Crystal & Space group & Method & Resistivity times mean free path along worst axis [×10⁻¹⁶ Ω m²] \\
\hline
Sc4Ru2Sn5 & P2/m & DFT-r2SCAN & 32.8 \\